| formula | symmetry | case | method | result |
|---|---|---|---|---|
| 3C-SiC | F-43m | Ca on C's site | HSE | d$_{NN}$(Ca–Si) at q = +1 2.44 Å; distance of the Ca atom from the lattice site, charge +1 0.95 Å; d$_{NN}$(Ca–Si) at q = 0 2.45 Å; distance of the Ca atom from the lattice site, charge 0 0.93 Å |
| diamond cubic Si | Fd-3m | Ca on Si's site | DD-RSH-CAM | d$_{NN}$(Ca–Si) at q = +1 2.74 Å; distance of the Ca atom from the lattice site, charge +1 1.13 Å; d$_{NN}$(Ca–Si) at q = 0 2.74 Å; distance of the Ca atom from the lattice site, charge 0 1.18 Å; d$_{NN}$(Ca–Si) at q = -1 2.75 Å; distance of the Ca atom from the lattice site, charge -1 1.10 Å |